adsorbate-free cubic-phase TaN(100) with structural distortion, surface Ta atom (bonded to 5 N, and to Si of the adsorbate; 0.5 Å below the adsorbate-free surface's top heavy atom; one of 2 alike) beside reacted Si2H6 (split into 2 × SiH3 (on Ta)), adsorbed at an areal density of 0.65/nm² by r2SCAN+rVV10 (remark: the thin slab distorts; the surface is metastable, as it has a lower form; other products may be lower) → shortest Ta–N bond 2.21 angstrom, d_max(Ta–N) 2.36 angstrom, distance from surface Ta to the bonded Si atom of the adsorbate 2.60 angstrom